Computed values

We ran PBEsol on HSE06 geometries on the complex formed by an O interstitial and an O interstitial (Oᵢ–Oᵢ) in bixbyite indium sesquioxide in Ia-3, cubic (charge +1, spin 1/2, about C1 symmetry, nucleus: In with 6 O at 2.11 to 2.24 Å, 4.63 Å from the atom with the most spin) and found that its ¹¹⁵In nuclear quadrupole coupling constant is 140 MHz and its Voronoi spin population of the atom is 0.000 electrons.

When the complex formed by a N substitutional on O and a N substitutional on O (N_O–N_O) in indium gallium zinc oxide in P2/m, monoclinic (Ga and Zn ordered in rows, charge +3, spin 1/2, on the O site with 2 Ga and 2 Zn at a mean 1.99 Å and the O site with 1 Ga and 3 In at a mean 2.15 Å, about Cs symmetry, nucleus: In with 6 O at 2.10 to 2.40 Å and 1 N at 2.35 Å, 2.35 Å from the atom with the most spin) is calculated with DFT-HSE06, the ¹¹⁵In nuclear quadrupole coupling constant is 160 MHz, the EFG asymmetry (Vxx − Vyy)/Vzz is 0.65, the Voronoi spin population of the atom is 0.023 electrons, the spin-up minus spin-down s occupation in the atom's PAW sphere is 0.005 electrons, the integrated p spin density inside the atomic PAW sphere is 0.012 electrons and the Nd↑ − Nd↓ in the atom's PAW sphere is 0.010 electrons.